| compound | symmetry | theory | remark | alloy formation enthalpy from the P21/m parent compounds Hf₂NiP and Hf₂NiAs [meV atom⁻¹] |
|---|---|---|---|---|
| ordered Hf₂NiAs₀.₅P₀.₅ | #2 | HISS | doubtful: it includes the strain energy of another functional's geometry | 2.710 |
| Hf8Ni4AsP3 | Cm | r2SCAN+rVV10 | doubtful: it includes the strain energy of another functional's geometry | 2.350 |